Simulation summary

| Formula | Symmetry | System | Method | Remark | Result |
|---|---|---|---|---|---|
| amorphous In-Ga oxide (In:Ga = 1:1) | - | O atom (bonded to 3 In; to 3 In and 1 Ga without the defect; 3.04 Å from the defect) at an O vacancy holding one H (charge -1; as H on metal; the missing O was bonded to 4 In; nearest metals In at 2.1 Å, In at 2.3 Å, In at 2.3 Å, In at 2.6 Å and Ga at 3.1 Å) | HSE06 on r2SCAN geometries | such values missed their lab check; a learned potential made the glass; it may ionize in a larger cell; metals trap two of the electrons, and in HSE06 such forms are almost never as stable as charge +1 | quadrupole coupling C_Q of ¹⁷O 4.12 MHz |
| a-InGaZnO4 | - | Zn atom (bonded to 4 O; 2.71 Å from the defect) at interstitial H (charge +1; as a hydroxyl; nearest metals In at 2.6 Å, Ga at 2.7 Å, Zn at 2.7 Å, Zn at 2.8 Å and Ga at 3.0 Å) | HSE06 on r2SCAN geometries | such values missed their lab check; a learned potential made the glass | quadrupole coupling C_Q of ⁶⁷Zn 27.7 MHz |
| OH-terminated amorphous Al2O3 (7.2 OH nm⁻²) | - | reaction Ru(tmm)(CO)3 → Ru(tmm)(CO)2* + CO (Ru(tmm)(CO)3 = tricarbonyl(trimethylenemethane)ruthenium), cell footprint 1.11 nm², gas pressure set to 10 Pa | transition-state theory on optB88-vdW//r2SCAN+rVV10 | r2SCAN+rVV10 missed its lab check on sticking probabilities; a lower path may exist; one patch of a glass that a learned potential made; the slab has a lower form | Arrhenius activation energy of the reaction from the adsorbed state (250 °C) 1.45 eV; log10 of the rate constant of the reaction from the adsorbed state in s⁻¹ (250 °C) -0.8; log10 of the reverse rate constant in s⁻¹ (250 °C) 8.0; log10 of the reaction probability per collision (250 °C) -10.6 |
| clean Si(001)-(2×1) under +1.5% biaxial strain | - | reaction Al (adatom) + Si (top layer) → Al (top layer) + Si (adatom) (an adatom's exchange into the top layer), surface supercell of 2.44 nm² | transition-state theory on HSE06-D3(BJ)//r2SCAN+rVV10 | not checked against measurements; a bare dimer is flat rather than buckled in some state; a higher saddle may lie on the way; its electronic state is in doubt; on this stretched face a flat dimer may be lower | log10 of the rate constant of crossing the barrier in s⁻¹ (400 °C) 5.1; log10 of the rate constant of crossing the barrier in s⁻¹ (600 °C) 6.9; log10 of the rate constant of crossing the barrier in s⁻¹ (800 °C) 8.0; log10 of the rate constant of crossing the barrier in s⁻¹ (1000 °C) 8.8 |
| neutral Sc atom interacting with a neutral In atom in vacuum | - | energy: CM frame, scattering: classical, potential: repulsive part, state: lowest found | scalar-relativistic ωB97M-V | not checked against measurements | momentum-transfer cross section (at 100 eV) 4.53 Å²; momentum-transfer cross section (at 300 eV) 2.67 Å²; momentum-transfer cross section (at 1000 eV) 1.41 Å²; momentum-transfer cross section (at 3000 eV) 0.714 Å² |
| OH-terminated amorphous SiO2 (4.1 OH nm⁻²) | - | reaction O-H* + Hf(MeCp)2Me(OMe) → O-Hf(MeCp)2(OMe)* + CH4 (Hf(MeCp)2Me(OMe) = methoxo(methyl)bis(methylcyclopentadienyl)hafnium), supercell area of 1.45 nm² | HSE06-D3(BJ)//r2SCAN+rVV10 | r2SCAN+rVV10 missed its lab check on barriers; a lower path may exist; one patch of a glass that a learned potential made; the reference surface relaxed to a lower form; the slab has a lower form | activation barrier (from the adsorbed state) 0.91 eV; transition-state energy (relative to the separated reactants) -0.80 eV |
| tungsten nitride (WN) | Pm-3m | Au_i diffusion | PBEsol on r2SCAN geometries | not checked against measurements | migration barrier (in all three dimensions) 3.53 eV; solution energy at the highest saddle (against bulk Au) 8.72 eV |
| amorphous Ga-Zn oxide (Ga:Zn = 5:1) | - | O atom (bonded to 2 Ga and 1 Zn; 2.90 Å from the defect) at an O vacancy (charge +2; the missing O was bonded to 3 Ga; nearest metals Ga at 2.3 Å, Ga at 2.3 Å, Ga at 2.6 Å, Ga at 2.8 Å and Ga at 3.5 Å) | r²SCAN | such values missed their lab check; a learned potential made the glass | quadrupole coupling C_Q of ¹⁷O -3.67 MHz; field-gradient asymmetry η 0.74 |